Calculated properties

According to PET-OMat-S (machine-learned potential), Ta3Mo5 (Im-3m) has a ΔHf of -0.15 eV per atom.
According to r2SCAN+SOC, Sb substituting for Se in AgCuIn2Se4 (I-42m) (1 in 16) (remark: doubtful: it includes the strain energy of another functional's geometry) has an energy of substitution of 1.46 eV.
According to mTASK, Al3GaPAs2Sb (P1) has a directional harmonic mean hole mass ⟨1/mh*⟩⁻¹ of 0.277 m0.
According to PBEsol, Bi substituting for Ge in Na2BeGeSe4 (I-4) (1 in 4) has a net spin magnetic moment per cell of 0.926 Bohr magnetons and a max. atomic spin moment ms of 0.098 Bohr magnetons.